Computed values

| Formula | Theory | Remark | Calculated insulator gap [eV] |
|---|---|---|---|
| a-SiTiO4/4H-SiC gate stack | dielectric-dependent PBE0 | a learned potential made the glass | 6.579 |
| amorphous Si0.7Mg0.3O1.7 on monolayer MoS2 | dielectric-dependent PBE0 | a learned potential made the glass; this method failed its lab check | 8.444 |
| amorphous Hf0.7Nd0.3O1.35N0.34 on 4H-SiC | dielectric-dependent PBE0 | a learned potential made the glass; 4f levels left out | 4.636 |
| a-ErYO3/GaN gate stack | dielectric-dependent PBE0 | a learned potential made the glass; 4f levels left out | 5.421 |
| a-La0.8Sr0.2O1.4/4H-SiC gate stack | dielectric-dependent PBE0 | a learned potential made the glass | 4.932 |
| amorphous Ta0.6Mg0.4O1.9 on 4H-SiC | dielectric-dependent PBE0 | a learned potential made the glass | 6.275 |
| a-Tb0.7Ba0.3O0.98N0.25/4H-SiC gate stack | dielectric-dependent PBE0 | a learned potential made the glass; 4f levels left out | 3.174 |
| a-Ca0.6Ti0.4O1.4/GaN gate stack | dielectric-dependent PBE0 | a learned potential made the glass | 5.958 |
| a-Nd0.6Sc0.4O1.09N0.27/GaN gate stack | dielectric-dependent PBE0 | a learned potential made the glass; 4f levels left out | 3.653 |
| a-Ta0.8La0.2O2.3/InAs gate stack | dielectric-dependent PBE0 | a learned potential made the glass; this method failed its lab check | 5.690 |
| a-La0.9Zn0.1O1.45/Ga2AsP gate stack | dielectric-dependent PBE0 | a learned potential made the glass; this method failed its lab check | 5.144 |
| a-Si0.7Mg0.3O1.7/4H-SiC gate stack | dielectric-dependent PBE0 | a learned potential made the glass | 8.444 |
| a-Al0.9P0.1O1.6/GaN gate stack | dielectric-dependent PBE0 | a learned potential made the glass | 7.581 |
| a-Si0.9Ti0.1O1.71N0.19/GaN gate stack | dielectric-dependent PBE0 | a learned potential made the glass | 7.403 |
| a-La0.7Ga0.3O1.5/4H-SiC gate stack | dielectric-dependent PBE0 | a learned potential made the glass | 5.305 |
| a-Mg0.7Y0.3O1.15/4H-SiC gate stack | dielectric-dependent PBE0 | a learned potential made the glass | 5.674 |
| amorphous Hf0.7Ta0.3O2.15 on monolayer MoS2 | dielectric-dependent PBE0 | a learned potential made the glass; this method failed its lab check | 5.764 |
| a-ZrO1.45N0.36/Ge gate stack | dielectric-dependent PBE0 | a learned potential made the glass; this method failed its lab check | 4.139 |
| a-CaHfO3/GaN gate stack | dielectric-dependent PBE0 | a learned potential made the glass | 5.945 |
| a-Al0.5Zr0.5O1.27N0.32/ML MoTe2 gate stack | dielectric-dependent PBE0 | a learned potential made the glass; this method failed its lab check | 4.921 |
| a-Ge0.7Al0.3O1.85/4H-SiC gate stack | dielectric-dependent PBE0 | a learned potential made the glass | 6.759 |
| amorphous Ho0.8Mg0.2O1.4 on InGaP2 | dielectric-dependent PBE0 | a learned potential made the glass; this method failed its lab check; 4f levels left out | 5.538 |
| amorphous Ga0.9La0.1O1.29N0.14 on 4H-SiC | dielectric-dependent PBE0 | a learned potential made the glass | 4.497 |
| a-P0.9Mg0.1O2.35/GaN gate stack | dielectric-dependent PBE0 | a learned potential made the glass | 9.075 |